DFT results

r²SCAN with spin–orbit coupling predicts that holes in ZnSnP2 [P-4m2] (remark: The undoped crystal's own electrons and holes change the coefficient by 10 μV/K or more up to 10¹⁸ per cm³ at 900 K, and the second set's often at heavier doping and lower temperature too. Those values hang on the gap, and on giving electrons and holes the same relaxation time. r2SCAN usually makes a gap too narrow. HSE06 gives these bands a gap of 1.27 eV) has a thermoelectric power at 300 K and a carrier density of 1e+18 cm⁻³ of 490 uV/K, a thermoelectric power at 300 K and a carrier density of 1e+19 cm⁻³ of 299 uV/K, a thermoelectric power at 300 K and a carrier density of 1e+20 cm⁻³ of 142 uV/K and a thermoelectric power at 300 K and a carrier density of 1e+21 cm⁻³ of 43 uV/K. r2SCAN meta-GGA gives CaBe2Ge2-type Ni₂LaAs₂ a plasma frequency of 3.7 eV, a vF,rms of 0.48 ×10⁶ m/s, a logarithmic average phonon frequency ω_log of 5.8 meV, a root-mean-square phonon energy ħω_2 weighted by electron–phonon coupling of 9.4 meV, an EPC constant λ × second moment of the phonon energy ⟨ω²⟩ of 92 meV² and an energy below which phonons contribute 50% of the EPC constant λ of 5.2 meV.